Simulation summary

Within r2SCAN+rVV10, orthorhombic MgTe₂F₁₀ (Ibam) is found to have an a-axis hole effective mass of 2.9 m_0 and a hole effective mass along the c axis of 4.8 m_0.
cubic SrReF₆ (strontium rhenium fluoride) (Fm3̄m) was studied in r2SCAN, where its ΘCW equals -8.3 K.
tetragonal TaCo₂Ir intermetallic (P4/mmm) was studied in r2SCAN, where its K0 equals 261 GPa.
monoclinic Ba₂AgZn₂ intermetallic (C2/m) was studied in r2SCAN, where its V/N equals 31.6 Å³/atom.
Within r2SCAN+U, Ba2CuRuO6 (I4/mmm) is found to have a Ba 5p electron count per atom (filled states) of 5.9, a centroid of the occupied Ba 5p PDOS (EF = 0) of -10.90 eV, a Cu 3d electron count per atom (filled states) of 9.1, a centroid of the occupied Cu 3d PDOS (EF = 0) of -4.23 eV, a Ru 4d electron count per atom (filled states) of 5.5 and a centroid of the occupied Ru 4d PDOS (EF = 0) of -4.76 eV.
orthorhombic C₈H₁₈BrLiN₂O₄ (Fdd2) was studied in r2SCAN+rVV10, where its distance to the convex hull equals 120 meV/atom, its cohesive energy of the solid equals 4.26 eV atom⁻¹ and its ρ equals 1.52 g/cm^3.
Within r2SCAN, tetragonal ordered Hf₃In₀.₅Ga₀.₅ (P4/mmm) is found to have a DOS at EF of 0.71 per eV per atom.
Within r2SCAN+rVV10 shifted to the HSE06 gap, orthorhombic Rb₂CdBr₃Cl (Immm) is found to have a direct-transition absorption onset at α = 1 × 10⁴ cm⁻¹ of 4.17 eV, a theoretical optical absorption onset relative to Eg of 0.36 eV, a direct-transition absorption onset at α = 10 × 10⁴ cm⁻¹ of 4.87 eV, a direct contribution to the absorption coefficient at 589 nm of 0.00 per μm and an ideal solar cell efficiency for a 0.5 μm thick absorber with direct absorption only of 0.0 %.